Crystal; Method; Remark; Result
cubic LaPd3(100)/monoclinic Ag2SiS3(001) Schottky contact; r²SCAN+rVV10 with HSE06 band edges; this method failed a lab check: a barrier's change between two metals on one substrate; "barrier height Φ_Bn 0.961 eV; barrier height Φ_Bp 1.55 eV"
Fm-3m PbTe(110) on R-3m CaCN2(01-12); r²SCAN+rVV10 with HSE06 band edges; -; "valence-band offset (PbTe minus CaCN2) 1.22 eV; conduction-band offset (PbTe minus CaCN2) -3.25 eV"
film of cubic TaC(100) on kesterite Cu2ZnGeTe4(001); r²SCAN+rVV10; this method failed a lab check: work of separation; work of separation per unit area 1.42 J/m²
film of tetragonal Dy2O2Te(102) on orthorhombic Ca2Ge(001); r²SCAN+rVV10; -; "work of separation per unit area 0.930 J/m²; smallest cross-interface atomic separation 2.25 Å; potential step due to the interface dipole -0.506 eV"